Computed values

Compound, Symmetry, Case, Theory, Remark, Result, experiment
nevskite (bismuth monoselenide), P-3m1, "ε_biax = -4.5% in the (0001) plane, all other strains zero", PBE+D3(BJ), -, average of the two in-plane principal stresses (tension taken as positive) -6.055 GPa, -
cubic tetranickel nitride, Pm-3m, -, PBE, -, enthalpy of formation 0.09 eV/atom, -
tetragonal CuSn3O4, P4mm, -, LDA, -, N(E) within ~0.2 eV of EF 0.212 states/eV per atom, -
zinc monoxide, -, "uniaxial [1-100] strain of +1.6%, laterally clamped", r2SCAN+D3(BJ)-ATM, -, "strain energy 1.970 meV atom⁻¹; uniaxial stress (+ tensile, − compressive) 3.356 GPa", -
monoclinic SnPtS4, P2/m, -, PBE+D3(BJ), -, distance from tin to the closest atom in its first coordination shell 2.551 angstrom; largest Sn–ligand distance in the first coordination shell 2.579 angstrom, -
tetragonal cadmium monoxide, P4/nmm, -, PBEsol, -, theoretical VBM–CBM gap 0.00 eV, CdO (Fm-3m): optical gap = 2.3 eV (undoped)
monoclinic ordered Ti0.25Zr0.75O2, P2/m, -, PBE, doubtful: it includes the strain energy of another functional's geometry, enthalpy of formation -3.28 eV/atom, -
tetragonal Hf2SnTiO8, I-42m, -, HSE06, -, "theoretical direct gap Eg,dir 3.790 eV", -
orthorhombic RbSrVO4, P212121, -, r2SCAN, -, net magnetization 0.00 μB per atom, -
monoclinic LaCN, C2/m, -, r2SCAN, -, average of the 4 shortest interatomic distances from the La site 2.530 angstrom, -
cubic MgHgF3, Pm-3m, -, WC, -, N(E) within ~0.2 eV of EF 0.402 states/eV per atom, -
InAlN2, P3m1, +2% biaxial strain in the (10-10) plane, PBE+D3, -, mean atomic volume 13.3 A^3/atom, -
tetragonal Ba3HfZr2O9, P4/mmm, -, r2SCAN, -, enthalpy of formation -3.69 eV/atom, -
rock-salt barium monotelluride, -, -, PET-OMat-S (machine-learned potential), without LO-TO splitting, highest phonon wavenumber at q = 0 (without LO–TO splitting) 87 cm-1, -
rhombohedral GaZnInO4, R3m, -, r2SCAN, -, mean atomic volume 11.6 A^3/atom, -
MoSeTe, -, "ultrathin sheet, uniaxially strained in-plane by -1.2%, normal to a shortest lattice vector", PBE, -, lattice parameter a 3.447 angstrom; lattice constant b 5.867 angstrom; mean nearest-neighbour (NN) spacing 2.601 angstrom; vertical height h between the lowest and highest atoms 3.682 angstrom; distance from molybdenum to the closest atom in its first coordination shell 2.534 angstrom; largest Mo–ligand distance in the first coordination shell 2.725 angstrom, -